Simulation summary

Q: What does optB88-vdW give for Hf4Sb3AsBi4 (I4mm)?
A: The atomic volume is 26.7 Å³ per atom.

Task: estimate the PET-OMAD-S (machine-learned potential) result for Cu2AgAlS4 (copper silver aluminum sulfide) (I-42m).
Answer: E_f -0.45 eV per atom

Q: What does PET-OMAD-S (machine-learned potential) give for ZrTiTa2Si2 (I4mm)?
A: The maximum phonon frequency at Γ (simulation cell) is 383.1 1/cm.

Task: estimate the PET-OMat-S (machine-learned potential) result for TaFeIrAl intermetallic (F-43m).
Answer: E_f -0.59 eV per atom

Task: estimate the vdW-DF result for Fe2InB2 (iron indium boride) (Cmmm).
Answer: calculated energy band gap 0.00 eV

Q: What does PET-OMAD-S (machine-learned potential) give for Rb2Li2SeTe (P4mm) (on the lattice of K2Li2SeTe) (remark: without LO-TO splitting)?
A: The ω_max(Γ) is 353 1/cm.

Task: estimate the DFT-PBEsol result for Ba2AgAu intermetallic (P3m1).
Answer: atomic volume 41.1 Å³ per atom

Task: estimate the HSE06+BSE result for CdMg2O3 (cadmium magnesium oxide) (P-3m1).
Answer: refractive index at 589 nm including excitonic effects 2.066

Q: What does DFT (r2SCAN) give for SrNiCuZn (R3m) (remark: without LO-TO splitting)?
A: The ω_max(Γ) is 243 1/cm.

Q: What does DFT (r2SCAN) give for LaYRu2Co2B4 (C222) (-0.75% uniaxial strain parallel to [100]) (remark: without LO-TO splitting)?
A: The ω_max(Γ) is 732 1/cm.

Q: What does mBEEF give for Ga5Al3N7Sb (P3m1)?
A: The density of states within about 0.4 eV of the Fermi energy is 0.068 states/eV per atom.

Task: estimate the hybrid DFT (HSE06) result for c-zirconium(IV) nitride (I-43d) (remark: without LO-TO splitting).
Answer: ω_max(Γ) 687 1/cm